Relaxed structures from a DFT study of Y on Hf's site next to interstitial H in HfO2 (Pca21)

They can include metastable forms and reference structures, such as a clean host or a free molecule. Learned potentials proposed many of the starting structures, and made any amorphous part.

A periodic cell (HHf47O96Y, charge -2), relaxed in DD-r2SCAN (21.2% exact exchange):
145
Lattice="-5.2256 -10.0338 5.043 -5.2256 5.0169 -10.086 5.2256 -5.0169 -10.086" pbc="T T T"
Hf -0.171 -1.152 -17.598
O -1.398 -4.823 -16.385
O -1.444 0.194 -16.367
O -0.715 -2.173 -15.823
Hf -2.436 -6.199 -15.122
Hf 0.165 -3.851 -15.133
Hf -2.449 -1.159 -15.088
O -3.817 -5.185 -13.896
O -1.214 -4.824 -13.862
O -3.887 -0.224 -13.895
O -1.136 0.042 -13.878
O -4.493 -7.846 -13.377
O -1.93 -7.173 -13.282
O -4.544 -2.87 -13.295
O 0.701 -2.874 -13.322
O -1.927 -2.184 -13.278
Hf -5.384 -6.159 -12.695
Hf -2.82 -8.879 -12.582
Hf -0.177 -6.191 -12.604
Hf -2.784 -3.853 -12.591
Hf 2.442 -3.852 -12.612
Hf -0.143 -1.193 -12.583
Y -2.71 1.292 -12.543
O -4.02 -5.216 -11.368
O 1.215 -5.222 -11.35
O -4.044 -10.194 -11.32
O -1.408 -9.829 -11.337
O -1.401 -4.84 -11.343
O 3.813 -4.818 -11.34
O -4.023 -0.227 -11.292
O -1.295 0.144 -11.281
O -5.931 -7.201 -11.069
O -0.697 -7.177 -10.779
O -3.312 -2.879 -10.762
O 1.906 -2.863 -10.814
O -5.921 -2.162 -10.77
O -0.711 -2.201 -10.781
O -3.346 -7.866 -10.743
O -3.323 2.108 -10.502
Hf -2.474 -11.174 -10.073
Hf 0.173 -8.865 -10.083
Hf -2.456 -6.19 -10.077
Hf 2.796 -6.192 -10.081
Hf -5.055 -3.857 -10.081
Hf 0.169 -3.864 -10.086
Hf -2.445 -1.161 -10.076
Hf -5.059 1.161 -10.035
Hf -5.172 -8.711 -9.945
O -3.798 -10.193 -8.803
O -1.197 -9.844 -8.829
O -6.727 -7.443 -8.83
O -3.853 -5.218 -8.841
O 1.404 -5.213 -8.832
O -6.49 -4.849 -8.833
O -1.222 -4.824 -8.824
O 4.015 -4.822 -8.814
O -3.839 -0.22 -8.786
O -6.453 0.171 -8.805
O -1.22 0.189 -8.797
O -1.919 -12.183 -8.256
O 0.698 -7.88 -8.261
O -1.894 -7.168 -8.267
O 3.306 -7.174 -8.279
O 0.688 -2.863 -8.294
O -7.142 -2.172 -8.251
O -1.933 -2.169 -8.258
O -4.55 -2.883 -8.248
O -4.591 2.118 -8.153
O -4.456 -7.859 -8.138
Hf -0.151 -11.209 -7.577
Hf 2.451 -8.863 -7.558
Hf -0.158 -6.175 -7.561
Hf -8.008 -3.881 -7.57
Hf -2.799 -3.876 -7.566
Hf 2.455 -3.838 -7.572
Hf -0.181 -1.186 -7.555
Hf -2.792 1.191 -7.564
Hf -2.747 -8.862 -7.548
Hf -5.525 -6.205 -7.508
Hf -5.391 -1.179 -7.54
H -7.529 -6.481 -7.055
O -3.961 -10.25 -6.303
O 1.228 -10.227 -6.314
O -1.35 -9.839 -6.317
O -9.273 -5.162 -6.301
O -3.993 -5.244 -6.311
O 1.214 -5.195 -6.32
O -1.393 -4.82 -6.306
O -6.526 -4.657 -6.267
O -4.001 -0.194 -6.289
O -1.404 0.204 -6.296
O -0.69 -12.189 -5.774
O 1.917 -7.871 -5.75
O -8.529 -2.849 -5.767
O 1.87 -2.817 -5.833
O -0.717 -2.152 -5.753
O -3.257 -7.923 -5.674
O -5.866 -7.171 -5.673
O -0.688 -7.158 -5.747
O -3.307 -2.868 -5.748
O -5.882 -2.102 -5.682
O -3.304 2.162 -5.722
Hf -2.438 -11.2 -5.076
Hf 0.183 -8.848 -5.056
Hf -7.657 -6.168 -5.095
Hf 0.164 -13.874 -5.036
Hf -5.031 -8.904 -5.025
Hf -2.448 -6.181 -5.04
Hf -5.039 -3.847 -5.028
Hf 0.18 -3.848 -5.037
Hf -2.45 -1.166 -5.045
O -3.83 -10.237 -3.792
O -1.235 -9.811 -3.82
O -9.066 -5.22 -3.782
O -3.836 -5.21 -3.78
O -6.455 -4.817 -3.772
O -1.235 -4.795 -3.778
O -3.833 -0.201 -3.78
O -1.218 0.204 -3.787
O -1.918 -12.193 -3.315
O 0.682 -2.78 -3.294
O -4.537 -7.882 -3.198
O -7.15 -7.152 -3.182
O -1.916 -7.143 -3.207
O -4.53 -2.867 -3.191
O -1.939 -2.139 -3.213
Hf -2.787 -8.842 -2.542
Hf -5.419 -6.184 -2.515
Hf -0.144 -6.158 -2.515
Hf -2.778 -3.851 -2.511
Hf -0.177 -1.155 -2.534
O -4.018 -10.203 -1.297
O -1.383 -9.818 -1.296
O -4.011 -5.209 -1.26
O -1.398 -4.828 -1.252
O -3.302 -7.879 -0.705
O -5.918 -7.157 -0.681
O -3.301 -2.866 -0.687
O -0.688 -2.164 -0.718
Hf -2.405 -11.201 -0.095
Hf -5.054 -8.863 -0.014
Hf -2.434 -6.197 0.008
O -3.813 -10.254 1.225
O -3.821 -5.211 1.258
O -4.52 -7.891 1.802

A periodic cell (HHf47O96Y, charge +1, net moment 1 μB), relaxed in r2SCAN:
145
Lattice="-5.2462 -10.0603 5.0588 -5.2462 5.0301 -10.1176 5.2462 -5.0301 -10.1176" pbc="T T T"
Hf -0.164 -1.18 -17.698
O -1.365 0.252 -16.452
O -1.406 -4.774 -16.432
O -3.189 -2.864 -15.869
O -0.702 -2.12 -15.825
H -2.488 -3.41 -15.48
Hf -2.47 -6.219 -15.182
Hf 0.197 -3.851 -15.18
Hf -2.421 -1 -15.183
O -3.831 -5.251 -13.868
O -1.231 -4.821 -13.914
O -3.843 -0.161 -13.901
O -1.223 0.196 -13.907
O -2.014 -2.203 -13.393
O -4.551 -7.921 -13.34
O -1.924 -7.195 -13.345
O 0.645 -2.859 -13.337
O -4.403 -2.755 -13.25
Hf -2.788 -8.898 -12.655
Hf -0.17 -6.211 -12.653
Hf -5.425 -6.232 -12.631
Hf -2.779 -3.954 -12.585
Hf 2.451 -3.871 -12.644
Hf -0.162 -1.144 -12.617
Hf -2.804 1.208 -12.615
O -4.012 -10.264 -11.378
O -1.395 -9.864 -11.387
O -4.032 -5.236 -11.365
O 1.219 -5.239 -11.388
O -1.386 -4.863 -11.369
O 3.837 -4.833 -11.382
O -4.03 -0.185 -11.362
O -1.422 0.188 -11.384
O -3.315 -7.904 -10.825
O -5.939 -7.185 -10.799
O -0.693 -7.196 -10.82
O -3.294 -2.907 -10.754
O 1.914 -2.88 -10.831
O -5.936 -2.159 -10.835
O -0.71 -2.174 -10.841
O -3.322 2.168 -10.804
Hf -2.443 -11.232 -10.118
Hf -5.044 -8.875 -10.12
Hf 0.156 -8.902 -10.132
Hf -2.454 -6.216 -10.1
Hf 2.796 -6.213 -10.116
Hf -5.084 -3.858 -10.104
Hf 0.168 -3.867 -10.123
Hf -2.461 -1.18 -10.104
Hf -5.072 1.188 -10.101
O -1.219 -9.868 -8.857
O 1.399 -5.229 -8.865
O 4.028 -4.863 -8.851
O -1.237 -4.825 -8.864
O -6.474 0.181 -8.866
O -1.221 0.203 -8.854
O -3.845 -10.262 -8.845
O -3.853 -5.231 -8.847
O -6.473 -4.832 -8.839
O -3.848 -0.196 -8.844
O -1.942 -12.242 -8.306
O -4.553 -7.9 -8.294
O 0.707 -7.918 -8.259
O -7.177 -7.185 -8.282
O -1.925 -7.201 -8.31
O 3.329 -7.213 -8.29
O -4.566 -2.864 -8.278
O 0.689 -2.875 -8.295
O -7.181 -2.157 -8.292
O -1.927 -2.145 -8.277
O -4.552 2.153 -8.276
Hf 2.455 -8.962 -7.708
Hf -0.178 -11.248 -7.58
Hf -2.799 -8.895 -7.59
Hf -5.413 -6.195 -7.589
Hf -0.183 -6.191 -7.613
Hf -8.043 -3.862 -7.584
Hf 2.442 -3.866 -7.608
Hf -2.799 -3.847 -7.601
Hf -5.414 -1.174 -7.578
Hf -0.173 -1.167 -7.588
Hf -2.784 1.168 -7.59
O 1.295 -10.308 -6.39
O -1.49 -9.958 -6.363
O -4.067 -10.249 -6.319
O 1.258 -5.253 -6.324
O -9.271 -5.235 -6.323
O -4.011 -5.226 -6.327
O -6.636 -4.826 -6.321
O -1.387 -4.755 -6.342
O -4.021 -0.196 -6.323
O -1.399 0.204 -6.324
O -0.688 -12.232 -5.75
O -3.301 -7.904 -5.762
O -5.942 -7.191 -5.77
O -0.703 -7.064 -5.833
O -3.326 -2.859 -5.764
O 1.929 -2.881 -5.763
O -5.948 -2.142 -5.758
O -3.321 2.164 -5.762
O -8.557 -2.9 -5.74
O -0.685 -2.132 -5.741
Hf 0.168 -13.932 -5.05
Hf -5.078 -8.875 -5.051
Y 0.064 -8.901 -5.062
Hf -7.69 -6.188 -5.057
Hf -2.433 -6.178 -5.095
Hf -5.069 -3.856 -5.065
Hf 0.166 -3.837 -5.07
Hf -2.452 -1.168 -5.059
Hf -2.473 -11.263 -5.044
O -3.869 -10.275 -3.796
O -9.087 -5.244 -3.789
O -3.832 -5.23 -3.8
O -6.46 -4.834 -3.797
O -1.236 -4.812 -3.802
O -3.851 -0.182 -3.799
O -1.225 0.2 -3.795
O -1.294 -9.945 -3.724
O -1.812 -7.259 -3.289
O -1.919 -12.274 -3.239
O -4.509 -7.888 -3.243
O -7.16 -7.199 -3.242
O -4.551 -2.87 -3.238
O 0.683 -2.863 -3.225
O -1.941 -2.146 -3.225
Hf -2.793 -8.925 -2.533
Hf -5.409 -6.203 -2.536
Hf -0.191 -6.114 -2.505
Hf -2.806 -3.848 -2.533
Hf -0.177 -1.163 -2.531
O -4.018 -10.262 -1.267
O -4.025 -5.227 -1.287
O -1.409 -4.829 -1.267
O -1.399 -9.861 -1.237
O -3.319 -7.907 -0.719
O -5.938 -7.193 -0.711
O -3.32 -2.885 -0.685
O -0.697 -2.162 -0.706
Hf -2.454 -11.231 0.008
Hf -5.079 -8.892 0.001
Hf -2.456 -6.232 -0.019
O -3.863 -5.253 1.206
O -3.846 -10.258 1.264
O -4.554 -7.908 1.827

A periodic cell (HHf47O96Y), relaxed in r2SCAN:
145
Lattice="-5.2462 -10.0603 5.0588 -5.2462 5.0301 -10.1176 5.2462 -5.0301 -10.1176" pbc="T T T"
Hf -0.163 -1.185 -17.697
O -1.404 -4.771 -16.437
O -1.361 0.246 -16.444
O -3.176 -2.87 -15.845
O -0.681 -2.124 -15.84
H -2.464 -3.426 -15.489
Hf -2.471 -6.208 -15.179
Hf 0.207 -3.848 -15.173
Hf -2.396 -1.015 -15.142
O -3.817 -5.261 -13.869
O -1.226 -4.813 -13.927
O -3.839 -0.172 -13.897
O -1.212 0.23 -13.905
O -1.917 -7.201 -13.352
O -1.922 -2.151 -13.367
O -4.554 -7.919 -13.335
O 0.707 -2.87 -13.342
O -4.514 -2.848 -13.199
Hf -2.789 -8.895 -12.656
Hf -0.179 -6.194 -12.659
Hf -5.417 -6.216 -12.632
Hf -2.803 -3.851 -12.615
Hf 2.46 -3.867 -12.646
Hf -0.173 -1.18 -12.64
Hf -2.802 1.198 -12.618
O -4.007 -10.261 -11.382
O -1.395 -9.86 -11.387
O -4.027 -5.232 -11.363
O 1.224 -5.243 -11.39
O -1.392 -4.839 -11.386
O 3.845 -4.838 -11.376
O -4.03 -0.196 -11.371
O -1.415 0.194 -11.382
O -3.309 -7.898 -10.829
O -5.935 -7.177 -10.796
O -0.692 -7.184 -10.823
O 1.922 -2.889 -10.825
O -5.943 -2.153 -10.804
O -0.698 -2.167 -10.823
O -3.324 2.163 -10.806
O -3.294 -2.895 -10.748
Hf -2.44 -11.23 -10.117
Hf -5.039 -8.869 -10.124
Hf 0.154 -8.892 -10.135
Hf -2.454 -6.193 -10.12
Hf 2.797 -6.212 -10.115
Hf -5.082 -3.863 -10.116
Hf 0.168 -3.871 -10.128
Hf -2.455 -1.17 -10.108
Hf -5.078 1.171 -10.117
O -3.842 -10.26 -8.851
O -1.216 -9.863 -8.857
O 1.398 -5.231 -8.864
O -1.239 -4.822 -8.868
O -6.479 0.185 -8.866
O -1.23 0.202 -8.853
O -3.852 -5.228 -8.847
O 4.027 -4.866 -8.848
O -6.471 -4.827 -8.841
O -3.853 -0.2 -8.849
O -1.92 -12.241 -8.31
O -4.55 -7.893 -8.294
O 0.706 -7.914 -8.257
O -7.182 -7.178 -8.275
O -1.926 -7.197 -8.313
O 3.326 -7.212 -8.289
O -4.569 -2.866 -8.275
O 0.687 -2.881 -8.288
O -7.188 -2.149 -8.281
O -1.932 -2.143 -8.271
O -4.554 2.15 -8.286
Hf 2.452 -8.961 -7.705
Hf -0.175 -11.238 -7.575
Hf -2.801 -8.895 -7.588
Hf -5.415 -6.194 -7.588
Hf -0.189 -6.191 -7.607
Hf -8.043 -3.858 -7.582
Hf 2.445 -3.872 -7.599
Hf -2.802 -3.847 -7.6
Hf -5.417 -1.175 -7.58
Hf -0.174 -1.172 -7.586
Hf -2.789 1.168 -7.594
O 1.297 -10.302 -6.387
O -1.486 -9.954 -6.361
O -4.06 -10.254 -6.318
O 1.26 -5.261 -6.316
O -9.271 -5.235 -6.322
O -4.018 -5.221 -6.325
O -6.64 -4.824 -6.319
O -1.39 -4.754 -6.343
O -4.021 -0.195 -6.325
O -1.4 0.202 -6.323
O -3.308 -7.903 -5.761
O -5.944 -7.19 -5.768
O -0.707 -7.064 -5.824
O -3.325 -2.86 -5.762
O 1.933 -2.883 -5.757
O -5.944 -2.139 -5.76
O -3.309 2.165 -5.77
O -0.688 -12.231 -5.749
O -8.558 -2.898 -5.736
O -0.681 -2.14 -5.738
Hf -5.081 -8.888 -5.061
Hf -7.693 -6.192 -5.059
Hf -2.439 -6.18 -5.082
Hf 0.167 -3.855 -5.064
Hf -5.072 -3.85 -5.058
Hf -2.447 -1.173 -5.058
Hf 0.166 -13.93 -5.047
Hf -2.479 -11.258 -5.045
Y 0.067 -8.893 -5.024
O -3.88 -10.278 -3.794
O -9.088 -5.241 -3.791
O -3.843 -5.221 -3.801
O -6.464 -4.836 -3.797
O -1.226 -4.829 -3.801
O -3.842 -0.191 -3.8
O -1.219 0.194 -3.793
O -1.314 -9.953 -3.726
O -1.898 -7.228 -3.277
O -1.919 -12.279 -3.233
O -4.543 -7.903 -3.239
O -7.173 -7.193 -3.239
O -4.548 -2.864 -3.232
O 0.688 -2.865 -3.227
O -1.935 -2.155 -3.225
Hf -2.8 -8.912 -2.538
Hf -5.411 -6.207 -2.54
Hf -0.176 -6.198 -2.516
Hf -2.797 -3.86 -2.532
Hf -0.173 -1.169 -2.53
O -4.023 -10.264 -1.263
O -4.03 -5.227 -1.288
O -1.411 -4.837 -1.267
O -1.403 -9.857 -1.239
O -3.322 -7.908 -0.713
O -5.935 -7.191 -0.712
O -3.316 -2.888 -0.681
O -0.697 -2.168 -0.708
Hf -2.455 -11.231 0.008
Hf -5.079 -8.89 0.002
Hf -2.458 -6.226 -0.023
O -3.866 -5.248 1.206
O -3.845 -10.255 1.266
O -4.551 -7.906 1.831

A periodic cell (HHf47O96Y, charge -2), relaxed in r2SCAN:
145
Lattice="-5.2462 -10.0603 5.0588 -5.2462 5.0301 -10.1176 5.2462 -5.0301 -10.1176" pbc="T T T"
Hf -0.172 -1.154 -17.655
O -1.409 -4.834 -16.434
O -1.455 0.197 -16.416
O -0.716 -2.178 -15.871
Hf -2.444 -6.217 -15.172
Hf 0.166 -3.861 -15.182
Hf -2.459 -1.161 -15.138
O -3.827 -5.201 -13.938
O -1.214 -4.834 -13.903
O -3.898 -0.227 -13.937
O -1.135 0.042 -13.921
O -4.513 -7.867 -13.418
O 0.703 -2.881 -13.363
O -1.939 -7.193 -13.322
O -4.564 -2.877 -13.336
O -1.937 -2.189 -13.318
Hf -5.405 -6.174 -12.739
Hf 2.452 -3.862 -12.653
Hf -2.832 -8.903 -12.624
Hf -0.179 -6.208 -12.646
Hf -2.796 -3.863 -12.633
Hf -0.143 -1.197 -12.624
Y -2.723 1.295 -12.584
O -4.067 -10.22 -11.352
O -1.418 -9.853 -11.372
O -4.04 -5.231 -11.402
O 1.216 -5.238 -11.384
O -1.411 -4.851 -11.377
O 3.825 -4.829 -11.373
O -4.043 -0.229 -11.325
O -1.305 0.146 -11.314
O -5.949 -7.218 -11.102
O -3.357 -7.886 -10.776
O -0.698 -7.197 -10.813
O -3.324 -2.886 -10.795
O 1.916 -2.87 -10.847
O -5.942 -2.169 -10.802
O -0.712 -2.208 -10.813
O -3.337 2.116 -10.536
Hf -2.483 -11.203 -10.107
Hf 0.174 -8.889 -10.117
Hf -2.465 -6.206 -10.111
Hf 2.808 -6.209 -10.115
Hf -5.074 -3.867 -10.115
Hf 0.171 -3.875 -10.12
Hf -2.453 -1.165 -10.109
Hf -5.079 1.164 -10.068
Hf -5.19 -8.732 -9.978
O -1.197 -9.868 -8.855
O -6.758 -7.462 -8.858
O -3.864 -5.233 -8.868
O 1.414 -5.229 -8.858
O -6.513 -4.859 -8.86
O -3.806 -10.223 -8.828
O -1.222 -4.835 -8.85
O 4.035 -4.833 -8.839
O -3.85 -0.222 -8.812
O -6.474 0.174 -8.83
O -1.221 0.191 -8.821
O -1.928 -12.216 -8.282
O 0.699 -7.9 -8.287
O -1.905 -7.187 -8.292
O 3.317 -7.194 -8.304
O -4.57 -2.89 -8.274
O 0.689 -2.87 -8.32
O -7.172 -2.178 -8.275
O -1.942 -2.176 -8.283
O -4.478 -7.88 -8.162
O -4.609 2.126 -8.178
Hf -0.152 -11.238 -7.604
Hf -2.758 -8.885 -7.574
Hf 2.46 -8.886 -7.584
Hf -0.16 -6.192 -7.587
Hf -8.04 -3.891 -7.597
Hf -2.811 -3.887 -7.593
Hf 2.463 -3.848 -7.599
Hf -5.412 -1.182 -7.565
Hf -0.183 -1.19 -7.58
Hf -2.804 1.194 -7.589
Hf -5.552 -6.223 -7.531
H -7.551 -6.5 -7.073
O -3.98 -10.279 -6.321
O 1.228 -10.256 -6.332
O -1.36 -9.863 -6.335
O -4.012 -5.26 -6.33
O -9.311 -5.18 -6.32
O 1.214 -5.21 -6.339
O -1.402 -4.83 -6.324
O -6.554 -4.664 -6.285
O -4.022 -0.196 -6.306
O -1.415 0.206 -6.313
O 1.879 -2.824 -5.852
O -0.691 -12.222 -5.791
O 1.926 -7.891 -5.768
O -0.69 -7.178 -5.765
O -8.561 -2.856 -5.784
O -3.318 -2.874 -5.767
O -0.718 -2.158 -5.77
O -3.27 -7.943 -5.693
O -5.888 -7.19 -5.689
O -5.904 -2.108 -5.699
O -3.317 2.17 -5.739
Hf 0.166 -13.91 -5.053
Hf -2.447 -11.23 -5.094
Hf 0.184 -8.871 -5.074
Hf -7.686 -6.182 -5.113
Hf -2.458 -6.198 -5.059
Hf 0.181 -3.858 -5.056
Hf -2.459 -1.169 -5.063
Hf -5.05 -8.929 -5.043
Hf -5.056 -3.857 -5.047
O -3.841 -10.265 -3.803
O -1.237 -9.834 -3.831
O -9.097 -5.236 -3.792
O -3.848 -5.225 -3.791
O -6.476 -4.828 -3.782
O -1.236 -4.805 -3.788
O -3.844 -0.203 -3.789
O -1.218 0.206 -3.796
O -1.927 -12.225 -3.324
O 0.681 -2.789 -3.304
O -4.556 -7.901 -3.208
O -7.179 -7.173 -3.192
O -1.925 -7.162 -3.216
O -4.549 -2.874 -3.201
O -1.949 -2.145 -3.223
Hf -2.799 -8.865 -2.553
Hf -5.441 -6.201 -2.525
Hf -0.145 -6.174 -2.526
Hf -2.79 -3.861 -2.521
Hf -0.179 -1.159 -2.544
O -4.04 -10.23 -1.3
O -1.392 -9.84 -1.3
O -4.031 -5.225 -1.262
O -1.408 -4.839 -1.254
O -3.314 -7.899 -0.706
O -5.94 -7.177 -0.683
O -3.312 -2.873 -0.688
O -0.689 -2.17 -0.72
Hf -2.414 -11.228 -0.099
Hf -5.074 -8.886 -0.016
Hf -2.442 -6.214 0.005
O -3.823 -10.285 1.231
O -3.832 -5.227 1.264
O -4.539 -7.912 1.809
